DFT results

gaseous Rh(NH2)(OAc)2, name: bis(acetato)(amido)rhodium by ωB97M-V//ωB97X-D3(BJ) => Rh-centred 4d character of the orbital holding the additional electron in the structurally rearranged anion 80 %, Rh-centred 5s character of the orbital holding the additional electron in the structurally rearranged anion 10 %, O-centred 2p character of the orbital holding the additional electron in the structurally rearranged anion 5 %, excess-electron orbital RMS radius, rearranged anion 1.3 Å
gaseous RhCp(NH3), name: ammine(cyclopentadienyl)rhodium by ωB97M-V//ωB97X-D3(BJ) (remark: the ion is at best metastable) => Rh-centred 4d character of the orbital holding the additional electron in the structurally rearranged anion 46 %, Rh-centred 5s character of the orbital holding the additional electron in the structurally rearranged anion 39 %, C-centred 2p character of the orbital holding the additional electron in the structurally rearranged anion 8 %, fraction of the rearranged anion's excess-electron orbital lying outside the occupied free-atom shells 4 %, excess-electron orbital RMS radius, rearranged anion 2.2 Å